DFT-PBEsol run on trigonal Ti3HfAs2P2 [P3m1, trigonal], (11-20) facet, 7.1 Å thick layer finished: average DOS within approximately ±0.2 eV of the Fermi level = 0.756 states/eV per atom
DFT (r2SCAN) run on tetragonal Ni3Ta, (1 0 0) facet, 7.2 Å thick layer finished: average DOS within approximately ±0.2 eV of the Fermi level = 0.953 states/eV per atom
DFT (r2SCAN) run on CaIrB [C2/m], (100) surface, 7.0 Å film finished: average DOS within approximately ±0.2 eV of the Fermi level = 0.615 states/eV per atom
DFT (r2SCAN) run on tetragonal ordered Hf2Ge0.5Si0.5 [I422, tetragonal], (1 0 0) facet, 9.8 Å thick layer finished: average DOS within approximately ±0.2 eV of the Fermi level = 0.642 states/eV per atom
DFT (r2SCAN) run on hexagonal VInSe2 [P-6m2, hexagonal], (11-20) facet, 4.9 Å thick layer finished: average DOS within approximately ±0.2 eV of the Fermi level = 0.248 states/eV per atom
WC run on Cu6La2Sr, film, in (10-10) orientation,, ~13 Å slab cut parallel to {11-20} of the hexagonal parent structure, with Ni occupying the outermost Cu sites finished: average DOS within approximately ±0.2 eV of the Fermi level = 0.452 states/eV per atom
MS-PBEl run on Mg3Ir2Ag [P4/mmm], (110) surface, 4.5 Å film (remark: doubtful) finished: average DOS within approximately ±0.2 eV of the Fermi level = 0.894 states/eV per atom
r2SCAN+rVV10 run on cubic InCu2Mn [Fm-3m, cubic], (1 1 0) facet, 4.3 Å thick layer finished: average DOS within approximately ±0.2 eV of the Fermi level = 0.496 states/eV per atom, spin polarization near the Fermi level = -12.27 %, max. atomic spin moment ms = 4.290 μ_B
r2SCAN+rVV10 run on Ti3Cu4Ge2 [P-62m], (10-10) surface, 5.3 Å film finished: average DOS within approximately ±0.2 eV of the Fermi level = 0.917 states/eV per atom
DFT (r2SCAN) run on SrMoF6 [I4/m] (remark: doubtful: the average over energy may be far from the value at the Fermi level itself, and can even change the other way) finished: average DOS within approximately ±0.2 eV of the Fermi level = 0.973 states/eV per atom
hybrid DFT (HSE06) run on orthorhombic SnInCu2 [Pmmn, orthorhombic], (0 0 1) facet, 14.3 Å thick layer finished: average DOS within approximately ±0.2 eV of the Fermi level = 0.305 states/eV per atom
DFT-PBEsol run on Sm2O3 [P-3m1], (0001) surface, 11.5 Å film finished: average DOS within approximately ±0.2 eV of the Fermi level = 2.571 states/eV per atom, spin polarization near the Fermi level = 100 %, max. atomic spin moment ms = 4.963 μ_B
SOGGA run on AgInBi [Immm], (100) surface, 8.3 Å film (remark: doubtful) finished: average DOS within approximately ±0.2 eV of the Fermi level = 0.438 states/eV per atom
r2SCAN+rVV10 run on trigonal In2V3HfC2 [P3m1, trigonal], (11-20) facet, 6.1 Å thick layer finished: average DOS within approximately ±0.2 eV of the Fermi level = 0.619 states/eV per atom
DFT-PBEsol run on tetragonal In3MgBa [I-4m2, tetragonal], (1 0 0) facet, 9.5 Å thick layer finished: average DOS within approximately ±0.2 eV of the Fermi level = 0.473 states/eV per atom
mTASK run on hexagonal Cu2Ti [P6/mmm, hexagonal], (10-10) facet, 7.3 Å thick layer finished: average DOS within approximately ±0.2 eV of the Fermi level = 0.803 states/eV per atom